{"formula": "SrZn2MoN4", "sg": "P4/nmm, no. 129", "xc": "r²SCAN", "calculated energy gap [eV]": 0.00}
{"formula": "Cs3Li2I5", "sg": "Pnma", "xc": "r²SCAN", "mean atomic volume [Å³ per atom]": 45.4}